First-principles data

Co3Al2Si3O12 in Ia-3d by revPBE => Co spin moment 2.57 μ_B
L21 Co2GaTi by GGA-PBE => Co spin moment 0.62 μ_B